First-principles data

DFT-r2SCAN predicts that beta-CrPO4 [Cmcm] (-1.5% biaxial strain in the (001) plane) (remark: not the ground state) has a net spin moment of 0.5 μB per atom.

LDA (VWN) predicts that Fe₅Pt₂Ni₄Ag [Pmm2, no. 25] has a net spin moment of 1.4 μB per atom.

DFT-PBEsol predicts that dimanganese phosphide [P6̄2m, no. 189] has a net spin moment of 1.2 μB per atom.

PBE+rVV10L+U predicts that AgFeF₄ [Cmmm, no. 65] (under uniaxial strain of -1.5% in the [100] direction) has a net spin moment of 0.0 μB per atom.